| crystal | case | theory | remark | ⁷¹Ga NMR quadrupolar coupling parameter C_Q [MHz] |
|---|---|---|---|---|
| amorphous indium-gallium oxide (1:5 In:Ga) | Ga atom (bonded to 4 O; to 5 O without the defect; 2.30 Å from the defect) at an O vacancy (charge 0; the missing O was bonded to 3 Ga; nearest metals Ga at 1.5 Å, Ga at 1.6 Å, Ga at 2.3 Å, In at 3.5 Å and Ga at 3.7 Å) | LAK on r2SCAN geometries | such values missed their lab check; a learned potential made the glass | 23.8 |